HSE12+SOC gives the YBiV2O8(100) surface [I-4m2, No. 119] (10.8 Å slab) (remark: doubtful: it includes the strain energy of another functional's geometry) a surface energy γ of 0.4 J/m2.
GGA-PBEsol predicts that the (110) surface of Sc3Ir2Zn [P4/mmm] (6.7 Å film) has a WF of 3.9 eV.
HSE gives the Ti3Rh4Au(10-10) surface [R-3m, No. 166] (5.0 Å slab) a calculated band gap of 0.0 eV.
PBEsol+DMFT predicts that the (11-20) surface of MgLaNi2Si2 [P-3m1] (8.2 Å film) has a largest long-lived d-shell local moment in the paramagnetic state of 0.064 μB, a largest instantaneous d-shell magnetic moment of 0.959 μB and a m*/m_band of 1.122.
HSE gives the barium hexafluorotitanate(11-20) surface [R-3m, No. 166] (14.8 Å slab) a surface energy γ of 0.2 J/m2.
PBEsol+D3 predicts that S substituting for Se (3-fold site) in a sheet of Bi2Sb2Se3Te3 (1 in 6) (remark: doubtful) has a CBM depth below vacuum of 5.1 eV.
DFT-LDA predicts that the Pt_Ir defect (site 1 of 2) in Sc2Ir3Rh3B4 [P2/m, No. 10] (1-in-6 replacement) (remark: doubtful: it includes the strain energy of another functional's geometry) has a ΔE_sub of 0.1 eV.
r²SCAN predicts that the tin(II) bromide(0001) surface [P63/m, No. 176] (8.8 Å slab) has a CBM depth below vacuum of 3.3 eV.
r²SCAN gives the FrAgF5(100) surface [C2/m, No. 12] (4.4 Å slab) a surface energy γ of 0.1 J/m2.
HSE predicts that the Sn_Sb defect (site 2 of 2) in GaAl3P2Sb2 [Cm, No. 8] (1-in-12 replacement) (remark: doubtful: it includes the strain energy of another functional's geometry) has a ΔE_sub of 1.4 eV.
GGA-PBEsol gives the (110) surface of Ta2W2VC5 [I4/mmm] (6.5 Å film) a WF of 4.0 eV.
HSE gives the PtSe(101) surface [P42/m, No. 84] (9.6 Å slab) a CBM depth below vacuum of 4.9 eV.
PET-OMat-S (machine-learned potential) predicts that Mg2Zn3SSe4 [Cm, No. 8] has a lowest Γ-point phonon frequency excluding acoustic modes (imaginary reported as negative) of 48.19 cm^-1.
GGA-PBEsol gives the Ta4Rh5(100) surface [I4/mmm, No. 139] (16.8 Å slab) a surface energy γ of 3.0 J/m2.
HSE predicts that NbCo3NiAg [R3m, No. 160] (remark: doubtful: it includes the strain energy of another functional's geometry) has a formation enthalpy of 0.1 eV per atom.
HSE predicts that the neutral V_Zn defect in SrZn [Pnma, No. 62] (32-atom simulation cell) has a density of states N(E) averaged over approximately EF ± 0.4 eV of 0.732 states/eV per atom.